Computed values

compound	symmetry	system	theory	calculated energy band gap [eV]
AuAgB2O4	#5	-	DD-PBE0	4.11
Pb$_2$Mg$_2$SeTe$_3$	No. 115	-	GW (G₀W₀@r2SCAN)	1.11
Ga4P2AsSb	P3m1	-1.5% biaxial strain in the (0001) plane	HSE06	0.44
C$_{16}$H$_{11}$BrO	No. 14	at a pressure of 2 GPa	DD-r2SCANH	3.43
As2SnTeSe4	P1	-	GW (G₀W₀@HSE06)	1.64
ordered Mo$_{0.5}$W$_{0.5}$Si$_2$	No. 129	+1% isotropic strain within the (001) plane	r2SCAN	0.00
AsRhF$_6$	No. 148	-	MS-PBEl	1.74
TaW3Mo4Ru4Pt4	Immm	-4.5% biaxial strain in the (001) plane, other dimensions held	HSE06	0.00